Simulation summary

[MACE-MPA-0 (machine-learned potential)] Mo3Co4Ni5 (space group P4/mmm): Voigt–Reuss–Hill shear modulus = 90.04 GPa, VRH-averaged elastic modulus E = 235.4 GPa, C11 = 291.3 GPa, C12 = 164.2 GPa, C13 = 155.2 GPa, C33 = 297.3 GPa
[LDA] In6N2P3Sb (space group Pm) (remark: doubtful: it includes the strain energy of another functional's geometry): heat of formation = -0.02 eV/atom